r2SCAN+rVV10 predicts that the reaction SiH3Me → SiH2Me* + H* (opening one of the surface's Si-Ge bonds; SiH3Me = methylsilane) on Si0.5Ge0.5(100)-(2×1), with one H on each dimer atom (1.22 nm² cell) (remark: one random arrangement of the alloy) has a newly formed Si-Ge bond length in the product of 2.39 Å and a newly formed H-Si bond length in the product of 1.49 Å. r2SCAN+rVV10 gives the reaction SiHCl3 → SiHCl2* + Cl* on unpassivated, adsorbate-free p(2x2) Ge(100) with asymmetric surface dimers (simulation cell cross-section 1.28 nm²) a newly formed Si-Ge bond length in the product of 2.37 Å and a newly formed Cl-Ge bond length in the product of 2.20 Å.